Task: estimate the r²SCAN+U shifted to the HSE06 gap result for MnGe2F6 [P21/c].
Answer: refractive index at 589 nm (along b) 1.58, refractive index at 589 nm (at 10° from a) 1.59 and refractive index at 589 nm (nearly perpendicular to the ab plane) 1.70

Q: What does r²SCAN+rVV10 shifted to the HSE06 gap give for CsLi2BaBr5 [P4/mmm]?
A: The refractive index at 589 nm (across c) is 1.79 and the refractive index at 589 nm (along c) is 1.78.

Q: What does r²SCAN shifted to the HSE06 gap give for Ca2NbN3 [C2/c]?
A: The refractive index at 589 nm (nearly perpendicular to the bc plane) is 2.50, the refractive index at 589 nm (along b) is 2.57 and the refractive index at 589 nm (at 7° from c) is 2.84.

Q: What does r²SCAN shifted to the HSE06 gap + spin-orbit coupling give for KIBr [I4/mmm]?
A: The refractive index at 589 nm (across c) is 1.69 and the refractive index at 589 nm (along c) is 3.19.